{"compound": "Gd₂ZrO₅", "space_group": "Pnma", "method": "PBEsol, at the ground state's structure", "estimated depth of the Ce³⁺ 5d level below the conduction band edge [eV]": 0.06}
{"compound": "(101̄1)-oriented PrNi₅Sn surface", "space_group": "P6₃/mmc", "method": "r²SCAN", "surface energy [J/m2]": 1.58}
{"compound": "(112̄3)-oriented CdGa₄Sb₄Te surface", "space_group": "R3m", "method": "r²SCAN+rVV10", "surface energy [J/m2]": 0.72}
{"compound": "(111)-oriented Cu₄HfTe₄ surface", "space_group": "P4̄3m", "method": "r²SCAN+rVV10", "remark": "may be polar", "surface energy [J/m2]": 0.56}